Cu3 La2 Rh1 Sb4 (P-4m2, tetragonal) by DFT-r2SCAN → plasma frequency 3.91 eV, rms Fermi velocity 5.10 ×10⁵ m/s, resistivity times mean free path 19.2 ×10⁻¹⁶ Ω m², lowest plasma frequency 2.60 eV, highest plasma frequency 4.42 eV, resistivity times mean free path along best axis 15.8 ×10⁻¹⁶ Ω m²
Ac2 Pt1 Zn3 (Pmm2, orthorhombic) by DFT-r2SCAN → plasma frequency 3.66 eV, rms Fermi velocity 4.39 ×10⁵ m/s, resistivity times mean free path 18.1 ×10⁻¹⁶ Ω m², lowest plasma frequency 3.16 eV, highest plasma frequency 4.00 eV, resistivity times mean free path along best axis 14.7 ×10⁻¹⁶ Ω m²
Ga3 Mg5 Sr2 (P-4m2, tetragonal) by DFT-r2SCAN → plasma frequency 4.65 eV, rms Fermi velocity 7.21 ×10⁵ m/s, resistivity times mean free path 17.5 ×10⁻¹⁶ Ω m², lowest plasma frequency 2.51 eV, highest plasma frequency 5.41 eV, resistivity times mean free path along best axis 13.0 ×10⁻¹⁶ Ω m²
Cu5Au6Zn (Immm) by DFT-r2SCAN → plasma frequency 8.39 eV, rms Fermi velocity 11.8 ×10⁵ m/s, resistivity times mean free path 8.45 ×10⁻¹⁶ Ω m², lowest plasma frequency 8.06 eV, highest plasma frequency 8.71 eV, resistivity times mean free path along best axis 7.88 ×10⁻¹⁶ Ω m²
Zr3Ru4Zn (R-3m) by DFT-r2SCAN → plasma frequency 4.16 eV, rms Fermi velocity 5.40 ×10⁵ m/s, resistivity times mean free path 16.8 ×10⁻¹⁶ Ω m², lowest plasma frequency 4.10 eV, highest plasma frequency 4.28 eV, resistivity times mean free path along best axis 15.3 ×10⁻¹⁶ Ω m²
Mn1 P3 Rh4 Y2 (P-4m2, tetragonal) by DFT-r2SCAN → plasma frequency 1.82 eV, rms Fermi velocity 2.08 ×10⁵ m/s, resistivity times mean free path 35.4 ×10⁻¹⁶ Ω m², lowest plasma frequency 1.80 eV, highest plasma frequency 1.86 eV, resistivity times mean free path along best axis 31.3 ×10⁻¹⁶ Ω m²
Ag2 Al2 Au3 (C2/m, monoclinic) by DFT-r2SCAN → plasma frequency 6.51 eV, rms Fermi velocity 10.6 ×10⁵ m/s, resistivity times mean free path 12.7 ×10⁻¹⁶ Ω m², lowest plasma frequency 5.98 eV, highest plasma frequency 6.80 eV, resistivity times mean free path along best axis 11.8 ×10⁻¹⁶ Ω m²
Mg8RhAu2 (C2/m) by DFT-r2SCAN → plasma frequency 5.66 eV, rms Fermi velocity 8.04 ×10⁵ m/s, resistivity times mean free path 13.1 ×10⁻¹⁶ Ω m², lowest plasma frequency 4.76 eV, highest plasma frequency 6.16 eV, resistivity times mean free path along best axis 11.2 ×10⁻¹⁶ Ω m²
YMgAg4 (C2/m) by DFT-r2SCAN → plasma frequency 5.23 eV, rms Fermi velocity 7.08 ×10⁵ m/s, resistivity times mean free path 13.3 ×10⁻¹⁶ Ω m², lowest plasma frequency 5.10 eV, highest plasma frequency 5.42 eV, resistivity times mean free path along best axis 12.6 ×10⁻¹⁶ Ω m²
B1 Ru1 Ta1 (Pmma, orthorhombic) by DFT-r2SCAN → plasma frequency 3.60 eV, rms Fermi velocity 3.33 ×10⁵ m/s, resistivity times mean free path 13.9 ×10⁻¹⁶ Ω m², lowest plasma frequency 1.52 eV, highest plasma frequency 5.42 eV, resistivity times mean free path along best axis 6.42 ×10⁻¹⁶ Ω m²
Hf1 Ni1 P2 (P4/nmm, tetragonal) by DFT-r2SCAN → plasma frequency 4.24 eV, rms Fermi velocity 6.05 ×10⁵ m/s, resistivity times mean free path 17.9 ×10⁻¹⁶ Ω m², lowest plasma frequency 2.53 eV, highest plasma frequency 4.88 eV, resistivity times mean free path along best axis 13.7 ×10⁻¹⁶ Ω m²
Al12 La2 Pd7 (P-6, hexagonal) by DFT-r2SCAN → plasma frequency 3.22 eV, rms Fermi velocity 5.11 ×10⁵ m/s, resistivity times mean free path 26.0 ×10⁻¹⁶ Ω m², lowest plasma frequency 1.93 eV, highest plasma frequency 4.87 eV, resistivity times mean free path along best axis 12.2 ×10⁻¹⁶ Ω m²
Ni7 Ti3 (C2/m, monoclinic) by DFT-r2SCAN → plasma frequency 2.27 eV, rms Fermi velocity 1.95 ×10⁵ m/s, resistivity times mean free path 23.6 ×10⁻¹⁶ Ω m², lowest plasma frequency 1.12 eV, highest plasma frequency 2.78 eV, resistivity times mean free path along best axis 15.4 ×10⁻¹⁶ Ω m²
Sc5Cu (C2/m) by DFT-r2SCAN → plasma frequency 2.35 eV, rms Fermi velocity 2.21 ×10⁵ m/s, resistivity times mean free path 21.2 ×10⁻¹⁶ Ω m², lowest plasma frequency 2.00 eV, highest plasma frequency 2.79 eV, resistivity times mean free path along best axis 15.7 ×10⁻¹⁶ Ω m²
Ga1 Mg1 Pd14 (P4/mmm, tetragonal) by DFT-r2SCAN → plasma frequency 4.46 eV, rms Fermi velocity 3.32 ×10⁵ m/s, resistivity times mean free path 9.72 ×10⁻¹⁶ Ω m², lowest plasma frequency 4.06 eV, highest plasma frequency 4.66 eV, resistivity times mean free path along best axis 9.11 ×10⁻¹⁶ Ω m²
Te4 Ti5 (I4/m, tetragonal) by DFT-r2SCAN → plasma frequency 1.03 eV, rms Fermi velocity 1.40 ×10⁵ m/s, resistivity times mean free path 69.8 ×10⁻¹⁶ Ω m², lowest plasma frequency 0.99 eV, highest plasma frequency 1.05 eV, resistivity times mean free path along best axis 66.4 ×10⁻¹⁶ Ω m²
Mn2 Ni1 Se4 (C2/m, monoclinic) by DFT-r2SCAN → plasma frequency 2.74 eV, rms Fermi velocity 4.18 ×10⁵ m/s, resistivity times mean free path 29.3 ×10⁻¹⁶ Ω m², lowest plasma frequency 2.61 eV, highest plasma frequency 2.83 eV, resistivity times mean free path along best axis 27.0 ×10⁻¹⁶ Ω m²
Co1 Ir1 O6 Zn1 (P-31c, trigonal) by r2SCAN+U → plasma frequency 1.00 eV, rms Fermi velocity 1.00 ×10⁵ m/s, resistivity times mean free path 53.3 ×10⁻¹⁶ Ω m², lowest plasma frequency 0.98 eV, highest plasma frequency 1.05 eV, resistivity times mean free path along best axis 44.2 ×10⁻¹⁶ Ω m²
As1 Ca1 Cl1 Yb1 (R3m, rhombohedral) by r2SCAN+rVV10 → plasma frequency 0.83 eV, rms Fermi velocity 1.58 ×10⁵ m/s, resistivity times mean free path 195 ×10⁻¹⁶ Ω m², lowest plasma frequency 0.78 eV, highest plasma frequency 0.86 eV, resistivity times mean free path along best axis 178 ×10⁻¹⁶ Ω m²
Zr3Mn (Cmcm) by DFT-r2SCAN → plasma frequency 2.29 eV, rms Fermi velocity 1.98 ×10⁵ m/s, resistivity times mean free path 20.2 ×10⁻¹⁶ Ω m², lowest plasma frequency 1.66 eV, highest plasma frequency 3.19 eV, resistivity times mean free path along best axis 11.0 ×10⁻¹⁶ Ω m²
Co1 Ni5 Sc6 (Cmmm, orthorhombic) by DFT-r2SCAN → plasma frequency 3.74 eV, rms Fermi velocity 3.97 ×10⁵ m/s, resistivity times mean free path 15.1 ×10⁻¹⁶ Ω m², lowest plasma frequency 2.58 eV, highest plasma frequency 4.97 eV, resistivity times mean free path along best axis 9.63 ×10⁻¹⁶ Ω m²
La2YGe2 (C2/m) by DFT-r2SCAN → plasma frequency 1.10 eV, rms Fermi velocity 1.85 ×10⁵ m/s, resistivity times mean free path 82.4 ×10⁻¹⁶ Ω m², lowest plasma frequency 0.68 eV, highest plasma frequency 1.46 eV, resistivity times mean free path along best axis 46.3 ×10⁻¹⁶ Ω m²
Ge2 Ni6 Si1 (P-62m, hexagonal) by DFT-r2SCAN → plasma frequency 3.52 eV, rms Fermi velocity 4.62 ×10⁵ m/s, resistivity times mean free path 18.7 ×10⁻¹⁶ Ω m², lowest plasma frequency 3.27 eV, highest plasma frequency 3.97 eV, resistivity times mean free path along best axis 14.2 ×10⁻¹⁶ Ω m²
Al2 Ba1 Mg1 Zn1 (Imm2, orthorhombic) by DFT-r2SCAN → plasma frequency 4.47 eV, rms Fermi velocity 6.69 ×10⁵ m/s, resistivity times mean free path 16.9 ×10⁻¹⁶ Ω m², lowest plasma frequency 4.41 eV, highest plasma frequency 4.51 eV, resistivity times mean free path along best axis 15.3 ×10⁻¹⁶ Ω m²